| formula | symmetry | system | functional | remark | result |
|---|---|---|---|---|---|
| S1 Se1 Ti1 | P6_3mc | - | GFN1-xTB (tight binding) | doubtful: it relaxed to a cell whose proportions differ from the given one's by over 8% | density of electronic states g(E) within roughly 0.4 eV on either side of the Fermi level 0.821 states/eV per atom; energy relative to the P-6m2 ordering with 0% unlike pairs -7.209 meV/atom |
| Mo2 Re1 S8 V1 | Pmm2 | +1.2% biaxial strain in the (010) plane | LDA | - | density of electronic states g(E) within roughly 0.4 eV on either side of the Fermi level 0.376 states/eV per atom |
| C3 Hf1 Ta2 | P-3m1 | - | revPBE | - | density of electronic states g(E) within roughly 0.4 eV on either side of the Fermi level 0.283 states/eV per atom |
| Li9Sn4 | P63/mmc | - | PBE | - | density of electronic states g(E) within roughly 0.4 eV on either side of the Fermi level 0.237 states/eV per atom |
| Ge3 Sb2 Se3 Te3 | C2/m | +2.4% biaxial strain in the (001) plane | PBEsol | - | density of electronic states g(E) within roughly 0.4 eV on either side of the Fermi level 0.291 states/eV per atom; E_strained − E_unstrained 9.426 meV/atom; mean in-plane stress σ∥ (positive = tensile) 2.356 GPa |
| Nb1 S4 Ti1 | Pmn2_1 | - | LAK | - | density of electronic states g(E) within roughly 0.4 eV on either side of the Fermi level 0.428 states/eV per atom |
| Co2 Li3 Ni1 O6 | C2/m | - | LDA | - | density of electronic states g(E) within roughly 0.4 eV on either side of the Fermi level 0.462 states/eV per atom; spin polarisation near the Fermi level 34.90 %; largest on-site spin moment 0.814 Bohr magnetons |
| Co1 Si1 Ti1 | Pnma | - | PBEsol | doubtful: the average over energy may be far from the value at the Fermi level itself, and can even change the other way | density of electronic states g(E) within roughly 0.4 eV on either side of the Fermi level 0.768 states/eV per atom |
| Hf1 S4 Sn1 | C2/m | on the lattice of TiSnS4 | vdW-DF-cx | - | density of electronic states g(E) within roughly 0.4 eV on either side of the Fermi level 0.106 states/eV per atom |
| 4Hc-TaSe2 | P63mc | - | PBE+D3(BJ) | doubtful | density of electronic states g(E) within roughly 0.4 eV on either side of the Fermi level 0.653 states/eV per atom |
| C2 Ge2 Si3 Zr1 | P3m1 | - | LDA | - | density of electronic states g(E) within roughly 0.4 eV on either side of the Fermi level 0.273 states/eV per atom |
| Nb2 O8 Ta1 V1 | P2/m | +1% uniaxial strain along [100] | PBE | doubtful | density of electronic states g(E) within roughly 0.4 eV on either side of the Fermi level 0.571 states/eV per atom; largest on-site spin moment 0.177 Bohr magnetons; E_strained − E_unstrained 0.413 meV/atom |
| Fe3 La4 Mn1 Si4 | P-4m2 | +4.5% biaxial strain in the (110) plane | PBEsol | - | density of electronic states g(E) within roughly 0.4 eV on either side of the Fermi level 0.976 states/eV per atom; spin polarisation near the Fermi level -16.36 %; largest on-site spin moment 1.319 Bohr magnetons; E_strained − E_unstrained 32.44 meV/atom; mean in-plane stress σ∥ (positive = tensile) 5.449 GPa |
| W4GeSi7 | Amm2 | at 8 GPa | r2SCAN | - | density of electronic states g(E) within roughly 0.4 eV on either side of the Fermi level 0.097 states/eV per atom |
| NbW3S7Se | P3m1 | +2% uniaxial strain along [1-100] | GFN1-xTB (tight binding) | - | density of electronic states g(E) within roughly 0.4 eV on either side of the Fermi level 0.264 states/eV per atom; E_strained − E_unstrained 3.455 meV/atom; uniaxial stress (tension positive) 3.141 GPa |
| Co3 Ni1 Si8 | R-3m | -0.5% uniaxial strain along [11-20] | PBE | - | density of electronic states g(E) within roughly 0.4 eV on either side of the Fermi level 0.277 states/eV per atom; E_strained − E_unstrained 0.201 meV/atom; uniaxial stress (tension positive) -0.943 GPa |
| C8 Nb7 Ta1 | P2/m | +1% biaxial strain in the (001) plane | PBEsol | - | density of electronic states g(E) within roughly 0.4 eV on either side of the Fermi level 0.360 states/eV per atom; E_strained − E_unstrained 4.102 meV/atom; mean in-plane stress σ∥ (positive = tensile) 6.021 GPa |
| TiNb5CN5 | P3m1 | at 8 GPa | LDA | - | density of electronic states g(E) within roughly 0.4 eV on either side of the Fermi level 0.427 states/eV per atom |
| Si4 Ti1 V1 | P2_1/m | - | PBEsol | - | density of electronic states g(E) within roughly 0.4 eV on either side of the Fermi level 0.502 states/eV per atom |
| Si8 Ta1 Ti2 V1 | C222 | - | rev-vdW-DF2 | - | density of electronic states g(E) within roughly 0.4 eV on either side of the Fermi level 0.325 states/eV per atom |
| Co3 Li4 Mn1 O8 | R-3m | - | r2SCAN | doubtful | density of electronic states g(E) within roughly 0.4 eV on either side of the Fermi level 0.322 states/eV per atom; spin polarisation near the Fermi level -38.08 % |
| C5 Ti8 | R-3m | -1% biaxial strain in the (11-20) plane | PBEsol | - | density of electronic states g(E) within roughly 0.4 eV on either side of the Fermi level 0.493 states/eV per atom; E_strained − E_unstrained 2.964 meV/atom; mean in-plane stress σ∥ (positive = tensile) -4.052 GPa |
| Hf1 Si2 Zr1 | Pmm2 | - | AM05 | - | density of electronic states g(E) within roughly 0.4 eV on either side of the Fermi level 0.403 states/eV per atom |
| Fe7Co5Ni2 | P2/m | +1% biaxial strain in the (001) plane | PBEsol | - | density of electronic states g(E) within roughly 0.4 eV on either side of the Fermi level 0.955 states/eV per atom; spin polarisation near the Fermi level -66.61 %; largest on-site spin moment 2.713 Bohr magnetons; E_strained − E_unstrained 1.645 meV/atom; mean in-plane stress σ∥ (positive = tensile) 2.820 GPa |